| Compound | Case | Method | Remark | Smallest bonded Mo–Mo distance [angstrom] | Length of the longest molybdenum–molybdenum bond [angstrom] | d(Mo–Cl_ads) [angstrom] |
|---|---|---|---|---|---|---|
| bare Mo(110) slab | surface Mo atom (bonded to 10 Mo, and to Cl of the adsorbate; level with the adsorbate-free surface's top heavy atom; one of 3 alike) beside intact adsorbed WOCl4, at a coverage of 0.89/nm² | r2SCAN+rVV10 | partly dissociated, with a bond stretched by over 18%; at best metastable, as a reacted form is lower | 2.64 | 3.17 | 2.56 |